Calculations on ScBiO3 in Cc (+1.5% uniaxial strain along [001]) with B3PW91 yield a calculated band gap E_g of 4.25 eV.
With DFT-HSE06, we obtain for Ni₁₂AlSi₃ in P4/mmm a calculated band gap E_g of 0.00 eV.